DFT results

## Ru4GeSi3 [R3], +1.5% uniaxial strain along [0001]
HSE06@PBE results
remark: doubtful: the step to a band edge, which was taken from another method's bands, may not hold here
calculated bandgap energy: 0.25 eV

## MgZn [P63/mmc]
DFT (PBEsol) results
remark: doubtful: it includes the strain energy of another functional's geometry
enthalpy of formation: -0.06 eV per atom
observed: MgZn (phase not stated): formation enthalpy -17.6 kJ/mol

## InCdS₂Cl [P2/m, No. 10]
r2SCAN meta-GGA results
me*: 0.22 m₀

## Re₂AuCuO₈ [I4̄, No. 82]
DFT (PBEsol) results
me*: 0.98 m₀

## Ge₂SiP₃, 2D slab
DFT (PBE) results
ionization potential: 5.72 eV

## NiMnAsBr [P3m1, No. 156], under an applied pressure of 16 GPa
revPBE results
mean density of states in a window of roughly ±0.2 eV centred on EF: 0.576 states/eV per atom
mean Fermi speed: 2.513 10⁵ m/s
spin polarization near the Fermi level: -7.97 %
largest on-site spin moment: 2.672 μB

## ScSi₂TaO₈ [I4̄m2, No. 119], ε_biax = +1.5% in the (110) plane
DFT (PBEsol) results
atomic volume: 10.5 Å3/atom

## TaBiCs₄Cl₁₂ [R3̄m, No. 166], ε_biax = +0.5% in the (0001) plane
WC results
hole effective mass mh* harmonically averaged over directions: 3.505 m₀

## Al₂YLaS₆ [R32, No. 155], +2.4% equibiaxial strain in (0001), other strain components zero
DFT (PBEsol) results
calculated bandgap energy: 1.32 eV

## NbTaN₂ [P6̄m2, No. 187], -2% [0001] uniaxial strain
PET-OMAD-S (machine-learned potential) results
atomic volume: 10.5 Å3/atom

## Al₂NP [P3m1, No. 156]
DFT-LDA results
atomic volume: 14.6 Å3/atom

## Pt₂SSeTe₂ [Pm, No. 6], ε_biax = +1% in the (001) plane
r2SCAN+rVV10 results
atomic volume: 22.2 Å3/atom